MoZrSe4, 2D slab, uniaxially strained in-plane by +2%, normal to a shortest lattice vector, remaining dimensions unchanged by PET-OMAD-S (machine-learned potential) -> energy relative to the unstrained structure 2.897 meV/atom, 2D uniaxial stress σ (positive in tension) 1.339 N/m
tetragonal ordered HgSe0.5Te0.5 (P-4m2), -1.5% strain applied along the [001] axis by Stillinger-Weber (force field) -> energy relative to the unstrained structure 0.718 meV/atom, uniaxial stress σ (positive in tension) -0.492 GPa
Hf3ZrO8 (Amm2), +1.5% biaxial strain in the (001) plane, other dimensions held by DFT-PBE -> energy relative to the unstrained structure 8.430 meV/atom, average in-plane stress (σxx + σyy)/2 (tensile > 0) 8.185 GPa
rhombohedral GeBiSbSe4 (R3m), +1.5% isotropic strain within the (0001) plane by PET-OMat-S (machine-learned potential) (remark: doubtful: it relaxed to a cell whose proportions differ from the given one's by over 8%) -> energy relative to the unstrained structure 1.528 meV/atom, average in-plane stress (σxx + σyy)/2 (tensile > 0) 0.632 GPa